(101̄0)-oriented intermetallic Co₅Ni surface (P6̄2m), 7.4 Å thick by PBEsol+DMFT -> maximum dynamically screened moment of a d shell in the paramagnetic state 1.610 μ_B, largest instantaneous d-shell magnetic moment 1.877 μ_B, quasiparticle mass enhancement 1/Z 4.021
LaScAl2 (Fm-3m), neutral Sc-on-Al antisite, 32-atom cell, from the pure elements by r2SCAN -> formation enthalpy 0.71 eV
Hf3Co7Ni2 (C2/m), Ru substituting for Ni, 1 in 6 by N12 -> density of states within about 0.4 eV of the Fermi energy 1.317 states/eV per atom, spin polarization ratio near the Fermi energy -23.08 %, total spin magnetic moment of the cell 13.95 μ_B, highest spin moment of any atom 0.795 μ_B
Al₂B₅N₇ (C2), Pb(Al), on 1 of 6 sublattice sites by TM -> total spin magnetic moment of the cell 1 μ_B, highest spin moment of any atom 0.168 μ_B